DFT results

Crystal & Symmetry & System & Method & Average outward displacement of the defect's nearest neighbors [angstrom] & Greatest distance moved by any host atom [angstrom] \\
\hline
monoclinic Y$_{3}$Cu$_{4}$Si$_{2}$ & C2/m & neutral point defect V$_{Y}$ (site 2 of 2), 27-site supercell & r²SCAN & -0.064 & 0.180 \\
Ti2PtAl3 & Cmmm & neutral Al vacancy (next to 4 Al, 4 Pt and 4 Ti), 36-atom cell & r²SCAN & -0.039 & 0.125 \\
trigonal TaSn$_{3}$S$_{7}$Se & P3m1 & neutral point defect Se$_{S}$ (site 7 of 7), 36-site supercell & r2SCAN+D3(BJ) & 0.035 & 0.040 \\
K4PtP2 & R-3m & neutral P vacancy, 28-atom cell & r²SCAN & -0.239 & 0.441 \\